## HCl-covered hexagonal La2O3(0001) (0.8 HCl per nm², starting from the bare surface), 1.20 nm² surface cell
r2SCAN+rVV10 results
remark: from a provisional projection
mean ICOHP of the intact O–La back bonds before modification, for surface O bonded to 1 H of the added atoms: -4.56 eV
average O-La back-bond ICOHP after surface modification (unbroken bonds, surface O with 1 added H): -2.78 eV